{"compound": "B2Al2N3P", "space_group": "Pm", "method": "MACE-MPA-0 (machine-learned potential)", "lowest Γ-point phonon frequency excluding acoustic modes (imaginary reported as negative) [cm⁻¹]": 186.6}
{"compound": "NiAs-type PtSb", "space_group": "P6_3/mmc", "system": "(11-20) in-plane biaxial strain of -1%", "method": "PET-OMAD-S (machine-learned potential)", "lowest Γ-point phonon frequency excluding acoustic modes (imaginary reported as negative) [cm⁻¹]": 46.29}
{"compound": "orthorhombic SnZnPAs", "space_group": "Pmm2", "system": "uniaxially strained by +1% along [010]", "method": "GGA-PBE", "lowest Γ-point phonon frequency excluding acoustic modes (imaginary reported as negative) [cm⁻¹]": 66.14}
{"compound": "orthorhombic AlCuCo", "space_group": "Pmmm", "method": "EAM (force field)", "lowest Γ-point phonon frequency excluding acoustic modes (imaginary reported as negative) [cm⁻¹]": -74.67}
{"compound": "2H-tungsten ditelluride", "space_group": "P6_3/mmc", "method": "LDA", "lowest Γ-point phonon frequency excluding acoustic modes (imaginary reported as negative) [cm⁻¹]": 26.10}
{"compound": "monoclinic PtPdGeSi", "space_group": "Pm", "method": "MACE-MPA-0 (machine-learned potential)", "lowest Γ-point phonon frequency excluding acoustic modes (imaginary reported as negative) [cm⁻¹]": 49.93}
{"compound": "TaCrN2", "space_group": "P-6", "method": "MACE-MPA-0 (machine-learned potential)", "lowest Γ-point phonon frequency excluding acoustic modes (imaginary reported as negative) [cm⁻¹]": 70.55}
{"compound": "tetragonal GeSi9", "space_group": "I-4", "method": "GGA-PBE", "lowest Γ-point phonon frequency excluding acoustic modes (imaginary reported as negative) [cm⁻¹]": 149.1, "mean clamped-ion dielectric constant": 13.37, "n_avg (long-wavelength limit, mean over directions)": 3.656}